Co diffusion along the coincidence interface of Ru(0001) with Ti-terminated TiN(111), matched at 16:13 surface cells, rotated by 13.9°, TiN strained by 0.3% and 0.3%
functional: RPBE
remark: the same calculation in r2SCAN missed its lab check; an idealized interface
energy of substitutional Co relative to the lowest-energy Co configuration there: 0.00 eV
energy difference between the substitutional Co–vacancy pair on Ru sites and the most stable state of Co there: 1.63 eV
relative stability of the Co interstitial/interstitialcy (energy above the lowest-energy Co state there): 2.66 eV

Co diffusion along the coherent interface of Cu(111) with two sheets of h-BN, 1:1 heterointerface supercell, azimuthal angle 0°, misfit strain of 0.7% and 0.7% accommodated in BN
functional: RPBE+D4
remark: the same calculation in r2SCAN missed its lab check; an idealized interface
energy of substitutional Co relative to the lowest-energy Co configuration there: 0.00 eV
energy difference between the substitutional Co–vacancy pair on Cu sites and the most stable state of Co there: 1.19 eV

Co grain-boundary diffusion in the Σ = 11 (113)[1-10] symmetric tilt GB of FCC Ir
functional: RPBE
remark: the same calculation in r2SCAN missed its lab check
energy of substitutional Co relative to the lowest-energy Co configuration there: 0.00 eV
energy difference between the substitutional Co–vacancy pair on Ir sites and the most stable state of Co there: 1.35 eV